Computed values

Crystal & Case & Functional & Remark & Result \\
\hline
gaseous SiF3(OH)⁺ & doublet, cation of: trifluoro(hydroxy)silane & ωB97X-D3(BJ) & - & Hirshfeld charge on the Si atom 0.84 e; Hirshfeld charge on each F atom -0.10 e; Hirshfeld charge on the hydroxo ligand 0.46 e; Hirshfeld spin population on the Si atom 0.03; Hirshfeld spin population on each F atom 0.03; Hirshfeld spin population on the hydroxo ligand 0.93 \\
wurtzite ZnO with Li on 4.17% of the cation sites and In on 4.17% of the cation sites & stress-free, one quasi-random Zn44Li2In2O48 cell, uniform polarization reversal through the layered hexagonal structure & LDA & the same calculation in r2SCAN+rVV10 missed its lab check; real films switch at far lower fields & intrinsic coercive field from the path's steepest slope (forward) 16.6 MV/cm; intrinsic coercive field from the path's steepest slope (backward) 16.4 MV/cm \\
clean Si0.75Ge0.25(001)-2×1 & band of the Si-Si stretch of SiH bonded to two Cl and Si (mixed with the motion of the slab's own bonds; symmetric Si-Cl stretch of Cl bonded to Si; one mode per cell) at the reacting site after the step SiH2Cl2(g) → SiHCl2* + H* (at the two atoms of one dimer (bare Si and bare Si)), computational cell 2.4 nm² in area & r²SCAN+rVV10 & not checked against measurements; this method's intensities are noisy on Si and Ge, and weak ones by twofold or more; the product may have lower forms & infrared intensity (per cell, field normal to the surface) 5.6 km/mol \\
amorphous Al2O3 between Mo(110) electrodes with 6.2 more O per nm² & O atom (bonded to 3 Al at 1.76 to 1.87 Å; 2.7 Å from the defect's centre; 3.7 Å into the amorphous Al2O3 from the electrode's outer plane) at an O vacancy (1.2 Å outside the electrode's outer plane) in a stack & LAK ΔSCF on r²SCAN geometries & atoms' shifts narrowly missed their lab check; one small model of the interface; the stack has a lower, rebuilt form & core-level O 1s binding-energy shift (relative to the same atom without the defect) 0.01 eV \\